According to DFT-r2SCAN, an In atom (bonded to 6 O; 3.75 Å from the defect) at interstitial H (charge -1; as H on metal; nearest metals Zn at 1.7 Å, In at 1.9 Å, Zn at 3.0 Å, Ga at 3.3 Å and Ga at 3.5 Å) in InGaZnO<sub>4</sub> (amorphous, low density, 5.53 g/cm³) (remark: not checked against measurements; a learned potential made the glass; usually not the lowest form at this charge; without the cell's charged background, about 0.2 eV higher per unit of positive charge; with the core hole its sign may differ) has an initial-state chemical shift of the In 1s binding energy from its mean in the defect-free film of -0.44 eV and a defect-induced initial-state shift in the In 1s binding energy of the same atom of -0.23 eV. At the DFT-r2SCAN level, an In atom (bonded to 6 O; 3.02 Å from the defect) at interstitial H (charge -1; as H on metal; nearest metals Zn at 1.7 Å, In at 2.3 Å, In at 2.4 Å, In at 2.5 Å and In at 3.0 Å) in non-crystalline In–Ga–Zn oxide with [In]:[Ga]:[Zn] = 4:1:1 (remark: not checked against measurements; a learned potential made the glass; usually not the lowest form at this charge; includes a lasting rearrangement of the glass; without the cell's charged background, about 0.2 eV higher per unit of positive charge; with the core hole its sign may differ) shows an initial-state chemical shift of the In 1s binding energy from its mean in the defect-free film of -0.32 eV and a defect-induced initial-state shift in the In 1s binding energy of the same atom of -0.06 eV.